We ran PBEsol on the band of the O-H stretch of weakly hydrogen-bonded OH bonded to Si (the higher in wavenumber of 2 such; 3 modes per cell) at the reacting site before the step O-H* + Si(nPr)(OMe)3 → O-Si(nPr)(OMe)2* + MeOH on hydroxylated (101) face of α-cristobalite SiO2 with 4.9 OH nm⁻² present as single silanols (1.6 nm² cell) (remark: such values missed their lab check in r2SCAN+rVV10) and found that its harmonic wavenumber (intensity-weighted mean) is 3588 cm-1.